Calculations on a C atom (in C5H7O2; bonded to O and 2 C; one of 2 alike) of reacted acetylacetone (enol) (split into C5H7O2 (on Si) and H (on O)) on dehydrated a-SiO$_2$ (strained, exposed Si sites, 1.4 free OH nm⁻²) (adsorption density 0.69 nm⁻²) with r²SCAN on r²SCAN+rVV10 geometries (remark: one small patch, and a learned potential made the glass; the surface is metastable, as it has a lower form; other products may be lower) yield an atoms-in-molecules (AIM) charge on C in the ground state of 0.73 e and an initial-state ΔBE(C 1s) range across like atoms (max − min) of 0.16 eV.